Simulation summary

Ni6In2N [P4/mmm], V_Ni^0 defect (12-fold site), simulation box of 36 atoms by MS-B86bl => density of electronic states g(E) within roughly 0.4 eV on either side of the Fermi level 0.713 states/eV per atom
Zr5C4N [Immm] by HSE06 => density of electronic states g(E) within roughly 0.4 eV on either side of the Fermi level 0.128 states/eV per atom
Ni [Fm-3m], Cr substituting for Ni, 1 in 27 by PBEsol (remark: doubtful) => density of electronic states g(E) within roughly 0.4 eV on either side of the Fermi level 1.548 states/eV per atom, spin polarization P close to the Fermi level -50.67 %, net magnetic moment of the simulation cell (spin only) 12.3 μB, highest spin moment of any atom 0.899 μB
TiFe3C [Pm-3m] by HSE06 => density of electronic states g(E) within roughly 0.4 eV on either side of the Fermi level 0.217 states/eV per atom
Ti3WRu4 [R-3m] by r2SCAN => density of electronic states g(E) within roughly 0.4 eV on either side of the Fermi level 1.023 states/eV per atom
Sr2AuGe3 [Fmmm], V_Au^0 defect, simulation box of 24 atoms by PBEsol => density of electronic states g(E) within roughly 0.4 eV on either side of the Fermi level 0.311 states/eV per atom
Ti2In5 [P4/mbm], Ta_Ti defect, 1 of 8 replaced by HSE06 => density of electronic states g(E) within roughly 0.4 eV on either side of the Fermi level 0.449 states/eV per atom
VRh6Al [P4/mmm], H_i^0 defect, simulation box of 32 atoms by r2SCAN => density of electronic states g(E) within roughly 0.4 eV on either side of the Fermi level 0.724 states/eV per atom
TaMoN [P4/nmm], Co_Mo defect, 1 of 8 replaced by LDA => density of electronic states g(E) within roughly 0.4 eV on either side of the Fermi level 0.409 states/eV per atom, spin polarization P close to the Fermi level 1.60 %, net magnetic moment of the simulation cell (spin only) 1.73 μB, highest spin moment of any atom 1.154 μB
full-Heusler FeCo2Ga, Be_Fe defect, 1 of 8 replaced by r2SCAN => density of electronic states g(E) within roughly 0.4 eV on either side of the Fermi level 0.527 states/eV per atom, spin polarization P close to the Fermi level -26.76 %, net magnetic moment of the simulation cell (spin only) 36.86 μB, highest spin moment of any atom 2.895 μB
HfZrNbN2 [R3m], B_N defect (next to 3 Hf and 3 Zr), B doping level: 12.5% by SG4 => density of electronic states g(E) within roughly 0.4 eV on either side of the Fermi level 0.383 states/eV per atom
HfCuAl5 [P4/mmm], Cu_Hf^0 defect, simulation box of 28 atoms by HSE06 => density of electronic states g(E) within roughly 0.4 eV on either side of the Fermi level 0.312 states/eV per atom
TaNbC2 [P31m] by MVS => density of electronic states g(E) within roughly 0.4 eV on either side of the Fermi level 0.443 states/eV per atom
ZrIrGe [Pnma] by r2SCAN+rVV10 => density of electronic states g(E) within roughly 0.4 eV on either side of the Fermi level 0.516 states/eV per atom
Ba2IrO6 [P63mc], neutral Ir vacancy, 54-atom cell by HSE06 => density of electronic states g(E) within roughly 0.4 eV on either side of the Fermi level 0.246 states/eV per atom
rock-salt indium arsenide, W_In defect, 1 of 16 replaced by r2SCAN+D3(BJ)-ATM => density of electronic states g(E) within roughly 0.4 eV on either side of the Fermi level 0.409 states/eV per atom